Within HSE06 on r²SCAN geometries, a Ga atom (bonded to 4 O; 3.27 Å from the defect) at interstitial H (charge +1; as a hydroxyl; nearest metals Ga at 2.3 Å, Zn at 2.6 Å, Zn at 2.8 Å, Ga at 3.3 Å and In at 3.5 Å) in amorphous InGaZnO4 of low density (5.24 g/cm³) (remark: such values missed their lab check; a learned potential made the glass) is found to have a gallium-71 quadrupolar coupling C_Q of 14.7 MHz.